Calculated properties

With HSE06, we obtain for the (100) Nb1 Ni1 Rh1 surface [Amm2, No. 38] (film thickness 9.6 Å) a density of states N(E) averaged over approximately EF ± 0.2 eV of 0.473 states/eV per atom. With PET-OMat-S (machine-learned potential), we obtain for the (100) Co3 Ni8 surface [C2/m, No. 12] (film thickness 3.8 Å) a surface energy of 2.51 J m⁻².